DFT results

Compound	Symmetry	System	Functional	Remark	Substitution energy [eV]
Al4NPAs2	Pmm2	S substituting for N, 1 in 4	MACE-MPA-0 (machine-learned potential)	-	-0.82
Ga5AlP4Sb2	Pmm2, no. 25	point defect Se_Sb, sublattice concentration 1/8	HSE	doubtful: it includes the strain energy of another functional's geometry	-0.02
La9Ru4In5 intermetallic	I4/mmm, no. 139	point defect Mg_In (8-fold site), sublattice concentration 1/10	PET-OMat-S (machine-learned potential)	-	0.86
HfWCr4 intermetallic	F-43m, no. 216	point defect Cu_Cr, sublattice concentration 1/16	GGA-PBEsol	-	0.62
Sn2Pt2S5Se3	Pm, no. 6	point defect Sb_S (site 2 of 5), sublattice concentration 1/10	MACE-MPA-0+D3(BJ) (machine-learned potential)	-	0.97
Mn3SnC	Pm-3m	P substituting for C, 1 in 8	r²SCAN	-	0.07
Al	P4132	Zn substituting for Al (site 1 of 2), 1 in 40	HSE	doubtful: it includes the strain energy of another functional's geometry	0.18
lead tetraborate (PbB4O7)	Pmn21, no. 31	point defect P_O (site 1 of 4), sublattice concentration 1/28	HSE	-	7.28
layered lithium trititanate	-	point defect Nb_Ti (site 3 of 3), sublattice concentration 1/12	HSE	doubtful: it includes the strain energy of another functional's geometry	2.45
Cr2WMoC4 (chromium tungsten molybdenum carbide)	Pmm2, no. 25	point defect Mn_Cr (site 2 of 2), sublattice concentration 1/8	SevenNet-l3i5 (machine-learned potential)	-	0.32
La2Pt4CuSi3 (lanthanum platinum copper silicide)	C222, no. 21	point defect In_Si (5-fold site), sublattice concentration 1/9	rev-vdW-DF2	doubtful: it includes the strain energy of another functional's geometry	0.80
Mg2YPd3 intermetallic	P4/mmm, no. 123	point defect La_Y, sublattice concentration 1/4	GGA-PBEsol	-	0.63
MnAl6 intermetallic	Cmcm, no. 63	point defect W_Mn, sublattice concentration 1/4	r2SCAN+rVV10	-	0.84
Mg5Si3 (magnesium silicide)	Fmmm, no. 69	point defect As_Si (5-fold site), sublattice concentration 1/12	GGA-PBEsol	-	-0.78
HfTaNb intermetallic	P3m1, no. 156	point defect Ti_Nb, sublattice concentration 1/9	r²SCAN	-	0.08
gupeiite (triiron silicide)	-	point defect Zr_Fe (next to 4 Fe and 4 Si), sublattice concentration 1/24	GGA-PBEsol	-	1.31